ZrCl$_4$/α-quartz SiO$_2$(0001), geminal silanol density 9.7 nm⁻² (0.70 intact molecules per nm²) was studied in r²SCAN+rVV10, where its length of the shortest adsorbate-to-surface Zr-O bond equals 2.33 Å, its shortest H-bond distance r(H···Cl), surface O-H donor equals 2.41 Å and its largest Δd(Zr-Cl) on adsorption equals 0.134 Å.
Within r²SCAN+rVV10, Zr(NEtMe)4 adsorbed on amorphous InGaZnO4 with 6.9 OH per nm² (coverage 0.43 per nm², intact) (remark: one small patch, and a learned potential made the glass; the surface is metastable, as it has a lower form; at best metastable, as a reacted form is lower in r2SCAN+rVV10) is found to have a length of the shortest adsorbate-to-surface Zr-O bond of 2.22 Å, a length of the shortest adsorbate-to-surface N-Ga bond of 2.00 Å, a shortest H-bond distance r(H···N), surface O-H donor of 2.33 Å, a largest Δd(Zr-N) on adsorption of 0.260 Å and a largest Δd(C-N) on adsorption of 0.032 Å.
Within r²SCAN+rVV10, Zr(NMe2)4 adsorbed on bare monoclinic ZrO2(-111) (0.75 intact molecules per nm²) (remark: at best metastable, as a reacted form is lower in r2SCAN+rVV10) is found to have a length of the shortest adsorbate-to-surface Zr-O bond of 2.19 Å, a length of the shortest adsorbate-to-surface N-Zr bond of 2.31 Å, a largest Δd(Zr-N) on adsorption of 0.254 Å, a largest Δd(C-N) on adsorption of 0.024 Å and a largest Δd(C-H) on adsorption of 0.013 Å.
Within r²SCAN+rVV10, ZrCl$_4$ adsorbed on the hydroxylated (10-10) surface of wurtzite ZnO carrying 3.0 terminal OH, 3.0 bridging OH and 3.0 H$_2$O per nm² (0.75 intact molecules per nm²) (remark: a bond of the surface opens) is found to have a length of the shortest adsorbate-to-surface Zr-O bond of 2.21 Å, a shortest H-bond distance r(H···Cl), surface O-H donor of 2.56 Å and a largest Δd(Zr-Cl) on adsorption of 0.191 Å.
Within vdW-DF2, Zr(NEtMe)4 adsorbed on Ru(0001), with a quarter layer of O in hcp hollows (2×2) (coverage 0.57 per nm², intact) is found to have a length of the shortest adsorbate-to-surface Zr-O bond of 2.16 Å.